compound & symmetry & system & functional & remark & result \\
\hline
Ge(100)-(2×1) with mixed SH/H termination, one SH and one H on every dimer, all SH on a common side of the row & - & etch step (*Ge)2(*GeH)Ge(SH) + HCl(g) → (*Ge)2GeCl(SH) + *GeH2 (HCl breaking the Ge-Ge dimer bond), at a site where one Ge atom starts bonded to S at 2.26, Ge at 2.45, Ge at 2.46, Ge at 2.50 Å, 1.28 nm² cell & transition-state theory on ωB97M-V//r2SCAN+rVV10 & r2SCAN+rVV10 missed its lab check on barriers; a lower path may exist & log10 of the rate per empty site in s⁻¹ for gas-phase reactant at 1 Torr crossing the barrier at 25 °C -19.3; log10 of the rate per empty site in s⁻¹ for gas-phase reactant at 1 Torr crossing the barrier at 250 °C -9.7; log10 of the rate per empty site in s⁻¹ for gas-phase reactant at 1 Torr crossing the barrier at 600 °C -4.5; log10 of the unimolecular rate constant in s⁻¹ at 25 °C, adsorbed state to transition state -12.9; log10 of the unimolecular rate constant in s⁻¹ at 250 °C, adsorbed state to transition state -1.9 \\
one adsorbed Ge atom on an W(100) substrate & - & - & GGA-PBEsol & not checked against measurements & atomic adsorption energy with respect to the isolated atom (negative means binding) -6.487 eV \\
AuAl2 & Fm-3m & free-standing 2.97 nm thick (110) film, 14 atomic layers, 300 K, current along [1-10] & PBEsol on rescaled r2SCAN geometries & not checked against measurements & G_ball/W 25.4 G₀/nm; area-normalized ballistic conductance 0.663 ×10¹⁵ S/m²; ballistic conductance per unit area relative to bulk 0.925; σ/σ_bulk (same constant τ) 0.796 \\
a free-standing (001) film of 6 cation layers cut from monoclinic (P21/c) HfO2 & - & 2×1 cell, bare, doped with 2 Nd for Hf and 1 O vacancy per 53 Å² cell, dopants in the outermost cation layer & LDA on r2SCAN+rVV10 geometries & not checked against measurements; includes a lasting rearrangement of the host & E_sol, Nd from hexagonal Nd2O3, monoclinic HfO2 given off -0.772 eV per Nd; doping-induced change in the vacuum level difference (dopant-side surface minus opposite surface) -1.51 eV \\
HCl* dissociation to Cl* + H* on Cl-precovered (5.2 nm⁻²) Si-terminated NiSi2(111) & - & 1.15 nm² cell & r2SCAN+rVV10//rev-vdW-DF2 & the same calculation in rev-vdW-DF2 missed its lab check on clean surfaces' barriers; any barrier to entering the layer is left out & ETS − E(gas-phase reactant) 0.05 eV \\
In2O3 in non-crystalline form & - & reaction In-O + H2 → In-H + H-O of one molecule with one In-O bond, at one 2.05 Å bond picked for a low product, with the attacked In bonded to 5 O, and the leaving O to 3 In at angles of 100° and 141° to the bond & r2SCAN+rVV10 & a learned potential made the glass & ZPVE contribution to the reactant-complex energy (w.r.t. the infinitely separated molecule and glass) 0.17 eV \\
α-Al2O3 & - & nitrogen-on-oxygen substitution adjacent to an oxygen monovacancy (NO–VO), charge +3, C2 symmetry & PBEsol at r2SCAN's lattice & - & bond length r(N–O) in the defect centre 1.534 Å \\
amorphous In-Ga oxide (In:Ga = 1:1) & - & Ga atom (bonded to 4 O; 3.08 Å from the defect) at an O vacancy holding two H (charge +2; as one H on metal and a hydroxyl; the missing O was bonded to 3 Ga; nearest metals Ga at 1.9 Å, Ga at 2.0 Å, Ga at 2.4 Å, In at 3.3 Å and Ga at 3.3 Å) & r²SCAN & such values missed their lab check; a learned potential made the glass & C_Q(⁷¹Ga) 14.0 MHz; asymmetry parameter of the nuclear quadrupole interaction 0.46 \\
gaseous CClBr2 & - & name: dibromochloromethyl radical & binary-encounter-Bethe (BEB) theory on G0W0 levels//ωB97X-D3(BJ) & not checked against measurements & total cross section for ionization by electron impact at 70 eV 13.6 Å²; total cross section for ionization by electron impact at 100 eV 12.9 Å²; total cross section for ionization by electron impact at 200 eV 9.76 Å²; total cross section for ionization by electron impact at 500 eV 5.51 Å²; total cross section for ionization by electron impact at 1000 eV 3.29 Å² \\
the reaction CHC* → CH* + C* on Si-terminated HfSi(210) (axes b < c < a) & - & - & harmonic transition-state theory on rev-vdW-DF2 & this method missed its lab check on barriers; the surface itself rearranges & log10 of the backward rate constant in site⁻¹ s⁻¹ at 300 °C and unit coverages 1.7 \\
beta-Si3N4 & P63/m, #176 & oxygen-on-nitrogen substitution adjacent to a nitrogen monovacancy (ON–VN), on the N site with 3 Si neighbours at a mean 1.73 Å and the N site with 3 Si neighbours at a mean 1.74 Å, net spin 0 μB at charge 0 and 1 μB at charge -1, in a metastable form at charge 0 & r²SCAN & such barriers missed their lab check, and real ones can be far lower & Marcus barrier for electron capture in charge state 0 0.40 eV; classical hole capture barrier at charge -1 from the configuration coordinate diagram 1.23 eV; Marcus barrier for hole capture in charge state -1 0.54 eV \\
the reaction Co(tmeda)(CH3)Cl* → Co(tmeda)Cl* + CH3* on Co(0001) & - & tmeda: tetramethylethylenediamine & RPBE//rev-vdW-DF2 & this method puts whole depositions too far uphill; a pose with a barely broken bond is lower & reaction energy with each species adsorbed separately -0.80 eV \\
gaseous S(OMe)2 & - & name: dimethoxosulfur & binary-encounter-Bethe (BEB) theory on G0W0 levels//ωB97X-D3(BJ) & not checked against measurements & Maxwellian EII rate coefficient at kT_e = 2 eV 3.5e-16 m³/s; Maxwellian EII rate coefficient at kT_e = 3 eV 2.6e-15 m³/s; Maxwellian EII rate coefficient at kT_e = 5 eV 1.6e-14 m³/s; Maxwellian EII rate coefficient at kT_e = 10 eV 8.5e-14 m³/s \\
rhombohedral Bi2Se3 & - & silver interstitial (Ag_i) & DD-RSH-CAM & - & shortest Ag–Se bond length, q = +1 2.81 Å \\
reaction H2* → 2 H* on Al-terminated RuAl(100) precovered with 7.4 CH3 per nm² & - & 1.07 nm² cell & rev-vdW-DF2 & not checked against measurements; a stray imaginary mode, so a lower structure may lie near & reaction energy with each species adsorbed separately -0.71 eV \\
uncovered (100) face of Si0.5Ge0.5, reconstructed into asymmetric dimers with primitive (2×2) periodicity & - & O atom (in CO; bonded to C) of reacted Mo(CO)6 (split into C5MoO5 (on Ge and Si) and CO (on Si)), coverage 0.82 per nm² & r2SCAN ΔSCF on r2SCAN+rVV10 geometries & not checked against measurements; one random arrangement of the alloy; other products may be lower; less sure, as electrons probably drifted into a level that the hole pulls down & ΔEB(O 1s) vs. O bonded to C in gas-phase molybdenum hexacarbonyl -1.47 eV; final-state (screening) part of the O 1s shift (relative to O bonded to C in gaseous hexacarbonylmolybdenum) -2.51 eV \\
perovskite CaTiO3 with 1 Ce for Ti in 8 formula units & - & stress-free, space group P1 & r2SCAN+rVV10 & not checked against measurements & avg. bond distance for Ca 2.444 Å; shortest bond distance involving calcium 2.296 Å; Ca effective coordination number 7.1; maximum calcium offset with respect to its site in the ideal structure 0.34 Å; avg. bond distance for Ti 1.945 Å; shortest bond distance involving titanium 1.858 Å \\
a shorted capacitor of wurtzite AlN (0001) between Al(111) electrodes & - & 12 cation planes thick, fcc Al strained to fit the film, abrupt single-domain model, planes counted from the interface that the polarization points away from & r2SCAN+rVV10 & not checked against measurements; an electrode reconstructed & layer-resolved out-of-plane cation–anion polar shift (cation layer 1) 0.58 Å; layer-resolved out-of-plane cation–anion polar shift (cation layer 2) 0.59 Å; layer-resolved out-of-plane cation–anion polar shift (cation layer 3) 0.59 Å; layer-resolved out-of-plane cation–anion polar shift (cation layer 4) 0.59 Å; layer-resolved out-of-plane cation–anion polar shift (cation layer 5) 0.59 Å; layer-resolved out-of-plane cation–anion polar shift (cation layer 6) 0.59 Å \\
Si-I & - & substitutional gold adjacent to substitutional sulfur (AuSi–SSi), charge +1, spin 1, about C3v symmetry & HSE & the ground state is unsure & integrated spin density summed over all Au sites 0.38 electrons; integrated spin density summed over all S sites 0.02 electrons; integrated spin density summed over all Si sites 1.60 electrons \\
aqueous half-reaction [TeOF2(OH)3]⁻ + 2 H⁺ + 2 e⁻ ⇌ [TeF2(OH)3]⁻ + H2O & - & - & ωB97M-V/C-PCM//B3LYP-D4 with no outer waters & the same calculation in ωB97M-V/SMD missed its lab check & standard reduction potential E° versus the standard hydrogen electrode 1.06 V \\
F-covered amorphous HfO2 (6.7 F atoms/nm²) & - & ligand transfer F* + Sn(acac)2 → acac* + SnF(acac), which hands acac to a top Hf atom (originally bonded to 5 F and 1 O), 1.19 nm² cell & HSE06-D3(BJ)//r2SCAN+rVV10 & not checked against measurements; one patch of a glass that a learned potential made; the surface is metastable, as it has a lower form & energy of the most strongly bound state found relative to the separated reactants -2.75 eV; energy change from the most tightly bound state found to the separated products 2.05 eV \\
gas-phase reaction Ru(CO)4(PMe3) → Ru(CO)4 + PMe3 & - & - & a collision-limit estimate on r2SCAN-D4//PBE0-D3(BJ) & not checked against measurements & log10 k∞ (s⁻¹), upper bound, 200 °C -1.8; log10 k∞ (s⁻¹), upper bound, 300 °C 1.9; log10 k∞ (s⁻¹), upper bound, 400 °C 4.5 \\
anatase TiO2 & I41/amd, #141 & bromine interstitial migration, path: the lowest for long-range travel within one plane, charge -1 & r²SCAN & not checked against measurements & minimum eigenvalue of ΔPij = Pij(saddle) − ⟨Pij(ground state)⟩, averaged over orientations, P being the elastic dipole tensor (positive for expansion) -11.7 eV; intermediate principal component of the activation elastic dipole, saddle point minus orientation-averaged ground state (positive if it expands the crystal) -4.5 eV; largest principal value of the saddle-point elastic dipole tensor relative to the orientationally averaged ground-state dipole tensor (positive for lattice expansion) 4.4 eV \\
N substituting for O at the 180° domain wall on (010) in ferroelectric orthorhombic (Pca2_1) Hf0.5Zr0.5O2 & - & with the tetragonal pattern kept and the polar layers in register, cations ordered in planes that alternate along c, at -2% biaxial strain across the polar axis, charge -1, defect at (0.25, 0.75, 0.25) of the non-polar parent's cell, 3-fold O site, one defect per 53 Å² of wall, wall moving with oxygen staying in its cation tetrahedron & r2SCAN on r2SCAN+rVV10 geometries & not checked against measurements; uncorrected for its images' field, which can attract the wall & energy barrier for the domain wall to step through the defect in the easier direction 0.015 eV; overall barrier to wall passage through the defect, lower-barrier direction 0.534 eV; largest overall uphill energy for the domain wall to get past the defect, harder of the two directions 0.572 eV \\
an O vacancy holding one H in amorphous In-Si oxide (In:Si = 14:1) & - & charge +1, with H bonded to In at 1.82 Å, In at 2.02 Å, In at 2.32 Å, and 2.46 Å from the nearest O & r²SCAN & a learned potential made the glass; this method's wavenumbers just missed their lab check & highest harmonic vibrational frequency of H 1559 cm^-1; Bader charge of H -0.45 e \\
substitutional Zr on the Ni site in amorphous Ni60Nb40 & - & mean over sites & r²SCAN & a learned potential made the glass & Bader charge of Zr 1.15 e; V_Bader(Zr) 14.1 Å³; on-site magnetic moment of Zr 0 μ_B; minimum interatomic distance to Zr 2.48 Å \\
ordered Hf0.5Zr0.5O2 & Pc, #7 & lanthanum-on-hafnium substitution adjacent to a tungsten-on-hafnium substitution (LaHf–WHf), polar orthorhombic phase, Hf and Zr in alternate (001) planes, charge -2, spin 3/2, about C1 symmetry, nucleus: Hf with 7 O at 2.03 to 2.28 Å, 3.78 Å from the atom with the most spin & DD-PBE0 on HSE06 geometries & hardly checked against measurements for such a metal; the isotropic part lacks core polarization & isotropic component of the ¹⁷⁷Hf hyperfine tensor 1.83 MHz; ¹⁷⁷Hf anisotropic hyperfine parameter b (A∥ = a + 2b) -0.13 MHz \\
amorphous InGaO_x (In/Ga = 3/1) & - & In atom (bonded to 6 O at 2.11 to 2.29 Å) (the higher in coupling of 2 such), defect-free, quenched sample 5 & r2SCAN with semicore states & such values missed their lab check, which had only other elements; a learned potential made the glass; the sign means little, as η is near 1 & ¹¹⁵In NQCC (C_Q) 171 MHz \\
dissociation step *CH3C → *CH3 + *C on the (100) facet of Rh & - & - & r2SCAN+rVV10//rev-vdW-DF2 & not checked against measurements & reaction energy with each species adsorbed separately -0.01 eV \\
amorphous InZnO_x (In/Zn = 2/1) & - & In atom (with a share of the trapped electrons; neighbours O at 2.20, 2.23, 2.25 and 2.28 Å; nearest metal Zn at 2.56 Å; 2.7 Å from the defect) at interstitial H (charge -1; as a hydroxyl; nearest metals Zn at 2.5 Å, Zn at 2.7 Å, In at 2.7 Å, In at 3.0 Å and In at 3.0 Å) & LAK ΔSCF on r2SCAN geometries & not checked against measurements; a learned potential made the glass; the structure isn't a minimum in HSE06; it may ionize in a larger cell; metals trap two of the electrons, and in HSE06 such forms are almost never as stable as charge +1; includes a lasting rearrangement of the glass; without the cell's charged background, about 0.2 eV higher per unit of positive charge & In 3d chemical shift in binding energy, referenced to the average of all In sites in the defect-free film -0.38 eV \\
amorphous In-Ga-Zn-O (In:Ga:Zn = 1:3:6) & - & Zn atom (bonded to 4 O; 3.52 Å from the defect) at an O vacancy (charge +2; the missing O was bonded to 2 Ga and 2 Zn; nearest metals Zn at 2.1 Å, Ga at 2.5 Å, Zn at 2.5 Å, Ga at 3.3 Å and Ga at 3.3 Å) & HSE06 on r2SCAN geometries & such values missed their lab check; a learned potential made the glass; includes a lasting rearrangement of the glass & QCC C_Q for Zn-67 18.8 MHz \\
HfB2 & P6/mmm, #191 & vacancy-mediated migration of niobium, on Hf's site, paired with a vacancy of Hf & RPBE on r2SCAN geometries & the same calculation in r2SCAN missed its lab check; may not be converged with the cell's size & Ea for diffusion at constant cv 6.49 eV \\